{"compound": "AlInO2", "space_group": "I4mm", "method": "r2SCAN", "isotropic shear modulus μ (Hill approximation) [GPa]": 43.05, "modulus of elasticity (Hill average) [GPa]": 115.0, "ΔE_mix vs. I4/mmm InO and I4/mmm AlO [meV per atom]": -37.52, "ν_H": 0.335}
{"compound": "BaO3", "space_group": "Aea2", "method": "r2SCAN", "remark": "doubtful: two programs disagree under PBEsol", "effective mass of electrons [m₀]": 1.31}
{"compound": "Ni2PtAuBi6", "space_group": "Pm", "method": "HSE06", "density of states N(E) averaged over approximately E_F ± 0.4 eV [states/eV per atom]": 0.354, "ΔE_mix vs. P21/m NiAuBi3 and P21/m NiPtBi3 [meV per atom]": -2.932}
{"compound": "Mg3Cd2HgTe6", "space_group": "Cm", "system": "neutral Mg-on-Cd antisite (site 2 of 2), 36-atom cell, from the pure elements", "method": "LDA", "remark": "doubtful: it includes the strain energy of another functional's geometry", "ΔE_f [eV]": -0.89}
{"compound": "RhTeS2(11-20)", "space_group": "R-3m", "system": "3.5-Å-thick slab", "method": "HSE06", "work function Φ [eV]": 5.22}
{"compound": "Pb2CdS3(100)", "space_group": "Immm", "system": "6.0-Å-thick slab", "method": "r2SCAN", "average nearest-neighbour interatomic distance [angstrom]": 2.783, "distance between the top and bottom atomic planes of the slab [angstrom]": 4.068, "closest atom–atom distance [angstrom]": 2.674}
{"compound": "HfTi7Ta4Fe4", "space_group": "C2/m", "method": "r2SCAN", "crystal density [g/cc]": 9.577, "average nearest-neighbour interatomic distance [angstrom]": 2.673, "cell length a [angstrom]": 6.095, "lattice parameter b [angstrom]": 13.64, "unit-cell edge length c [angstrom]": 6.094, "β (conventional cell) [degrees]": 90.21}
{"compound": "CdMn2Br6", "space_group": "P-31m", "system": "2D sheet, N = 2 layers", "method": "BEEF-vdW", "remark": "doubtful", "orientationally averaged effective hole mass (harmonic average) [m₀]": 1.056}
{"compound": "NiCu2Si(100)", "space_group": "I-4m2", "system": "3.6-Å-thick slab", "method": "r²SCAN+rVV10", "remark": "doubtful", "density of states N(E) averaged over approximately E_F ± 0.2 eV [states/eV per atom]": 0.386}
{"compound": "CsVP2S7", "space_group": "C2", "system": "neutral sulfur vacancy (Vac_S) (site 4 of 4), 33-atom supercell", "method": "SOGGA11", "total spin moment per cell [μB]": 6, "maximum spin magnetic moment on a single atom [μB]": 1.764}
{"compound": "Zr3Pd4", "space_group": "R-3", "system": "nickel substituting for palladium (NiPd) (site 2 of 3), 1/16 substitution", "method": "r2SCAN", "substitutional energy [eV]": 0.98}
{"compound": "LaY5PSb5", "space_group": "Cm", "method": "HSE06", "density of states N(E) averaged over approximately E_F ± 0.4 eV [states/eV per atom]": 0.104}
{"compound": "CdP2 (cadmium diphosphide)", "space_group": "Pna21", "system": "bromine substituting for phosphorus (BrP) (site 2 of 2), 1/16 substitution", "method": "HSE06", "substitutional energy [eV]": 0.44}
{"compound": "Ga3Al3PSb5", "space_group": "Pmm2", "system": "Te substituting for Sb (site 4 of 5), 1 in 10", "method": "MACE-MPA-0 (machine-learned potential)", "substitutional energy [eV]": -0.20}
{"compound": "Ru2GeSn(110)", "space_group": "P4/mmm", "system": "8.7-Å-thick slab", "method": "v2-sregTM", "work function Φ [eV]": 4.69}
{"compound": "ZrRh5In4(110)", "space_group": "P4/mmm", "system": "6.9-Å-thick slab", "method": "r2SCAN", "average nearest-neighbour interatomic distance [angstrom]": 2.716, "distance between the top and bottom atomic planes of the slab [angstrom]": 4.983, "closest atom–atom distance [angstrom]": 2.640}